Computed values

Ta_2 cluster on monolayer MoTe2, minimum-energy piled-up or vertical arrangement / r2SCAN+rVV10 (remark: the heaped form may be barely stable, or a saddle) / r_min(Ta-Ta) within the cluster: 2.21 Å / closest contact with a surface Te atom: 2.82 Å / Σq_Bader over the cluster atoms: 0.39 e / cluster net spin magnetic moment from Hirshfeld analysis: 0.3 Bohr magnetons / adhesion energy of the cluster to the support, without cluster relaxation energy (positive = attractive): 1.80 eV